Simulation summary

F-precovered Ru(0001) (11.8 × 10¹⁴ F cm⁻²): H2* → 2 H*, slab cell with a surface area of 1.02 nm² by RPBE//rev-vdW-DF2 => barrier height from the adsorbed reactant to the transition state 0.98 eV, reverse activation barrier from the separately adsorbed products 0.95 eV, energy of the activated complex relative to the reactant in the gas phase 0.99 eV
the reaction Ni(tmeda)Cl2* → NiCl2* + tmeda* on Al/Ni-terminated NiAl(110) precovered with 21.9 Ni per nm², 1.64 nm² cell, tmeda: tetramethylethylenediamine by rev-vdW-DF2 (remark: this method missed its lab check on clean surfaces' barriers; the program warned about an electronic state; an adsorbed state may be short-lived; the path may rise further; only an estimate, as no saddle converged) => barrier height from the adsorbed reactant to the transition state 0.04 eV
reaction Ni(tmeda)Cl2* → NiCl2* + tmeda* on Ni/Si-terminated NiSi(111) precovered with 3.9 I per nm², 1.54 nm² cell, tmeda: tetramethylethylenediamine by optB88-vdW//rev-vdW-DF2 (remark: the same calculation in rev-vdW-DF2 missed its lab check on clean surfaces' barriers; the path may rise further; only an estimate, as no saddle converged) => barrier height from the adsorbed reactant to the transition state 0.37 eV
CH2CH(ads) → CH2(ads) + CH(ads) on mixed-terminated (Al/Ru) RuAl(110) by RPBE//rev-vdW-DF2 => barrier height from the adsorbed reactant to the transition state 1.19 eV
reaction TaH(NH3)Cp2* → TaH(NH2)Cp2* + H* on N-terminated ε-TaN(10-11) by r2SCAN+rVV10//rev-vdW-DF2 (remark: the same calculation in rev-vdW-DF2 missed its lab check; an adsorbate's ring lies on the surface, and has nearly left its metal) => barrier height from the adsorbed reactant to the transition state 0.64 eV
AlClI–Cl bond-breaking step AlCl2I* → AlClI* + Cl* on Al-terminated D023-ZrAl3(110) by optB88-vdW//rev-vdW-DF2 (remark: the same calculation in rev-vdW-DF2 missed its lab check) => barrier height from the adsorbed reactant to the transition state 0.09 eV, energy of the activated complex relative to the reactant in the gas phase -2.23 eV
the reaction cyclo[C(CH3)(SiCl)CHCHCHCH]* → cyclo[C(CH3)(Si)CHCHCHCH]* + Cl* on Si-terminated ZrSi2(021) (axes c < a < b) by r2SCAN+rVV10//rev-vdW-DF2 (remark: the same calculation in rev-vdW-DF2 missed its lab check) => barrier height from the adsorbed reactant to the transition state 0.41 eV
Si(CH₃)₂* → SiCH₃* + CH₃* on Pt(111) by rev-vdW-DF2 (remark: this method missed its lab check) => barrier height from the adsorbed reactant to the transition state 0.37 eV